uncovered Cu(111) compared with a SiOCH surrogate, methylated amorphous SiO2 carrying 2.8 Si-bound CH3 and 1.4 OH per nm², initial uptake of bis(ethylcyclopentadienyl)ruthenium after the inhibitor hexanethiol (100 Pa; a layer with a one-molecule gap in each cell wherever it stays), precursor at 10 Pa by transition-state theory on optB88-vdW//r2SCAN+rVV10 (no better than guessing on published processes) (remark: r2SCAN+rVV10 missed its lab check on sticking probabilities; first steps on ideal surfaces, not a film's selectivity; one patch of a glass that a learned potential made; the slab may have a lower form; this approach missed its lab check on selectivity; uptake on Cu(111) is rough; uptake on SiOCH may be too high) => log10 of the uptake selectivity for Cu(111) over SiOCH (ratio of rates) at 250 °C -10.7